Calculated properties

r2SCAN+rVV10 run on Ir(111)-(2×2)-O (θ = 1/4, fcc sites), Si atom (bonded to H and 3 Cl, and to O and Ir of the surface) of intact adsorbed SiHCl3, coverage 0.98 per nm² (remark: partly dissociated, with a bond stretched by over 18%; at best metastable, as a reacted form is lower) finished: interatomic distance between bonded Si and H atoms = 1.47 Å, shortest Si-Cl bond distance = 2.12 Å, largest bond length d(Si–Cl) = 2.40 Å, distance from adsorbate Si to the bonded surface O atom = 1.83 Å, distance from adsorbate Si to the bonded surface Ir atom = 2.46 Å, height h above the top non-H atom of the adsorbate-free slab = 1.3 Å
transition-state theory on optB88-vdW//r2SCAN+rVV10 run on bare (110) face of tungsten, reaction [C2H6N]* + HfCpCl3 → Cl* + [C2H6N]Hf(C5H5)Cl2 (HfCpCl3 = trichloro(cyclopentadienyl)hafnium) at a full inhibitor layer of bis(dimethylamino)dimethylsilane (bound by SiMe2(NMe2)2 → SiC4H12N* + C2H6N*; 1.3 per nm²), 1.48 nm² cell, gas at 10 Pa (remark: not checked against measurements; a higher saddle may lie on the way; from a constrained structure, not a true saddle; the top may be a constrained point on the way into the layer; with estimated vibrations) finished: log10(k/s⁻¹) from the adsorbed state at 250 °C = -6.1
binary-encounter-Bethe (BEB) theory on Hartree-Fock orbitals with an ωB97M-V threshold run on gaseous Sc(OMe)3, name: trimethoxoscandium (remark: not checked against measurements; Hartree-Fock's electronic state may differ from DFT's) finished: maximum total ionisation cross section by electron impact = 16.4 Å², incident electron energy at maximum ionization cross section = 85 eV
r²SCAN run on amorphous InGaZnO4 of low density (5.53 g/cm³), O atom (bonded to 1 In, 2 Ga and 1 Zn; 3.93 Å from the defect) at interstitial H (charge +1; as a hydroxyl; nearest metals Zn at 2.6 Å, In at 2.7 Å, In at 2.8 Å, Ga at 3.2 Å and Ga at 3.2 Å) (remark: not checked against measurements; a learned potential made the glass; includes a lasting rearrangement of the glass; without the cell's charged background, about 0.2 eV higher per unit of positive charge; with the core hole its sign may differ) finished: initial-state ΔBE(O 1s) vs. the O mean in the defect-free film = 0.56 eV, O 1s binding energy shift in the initial-state approximation, relative to the same atom without the defect = 0.05 eV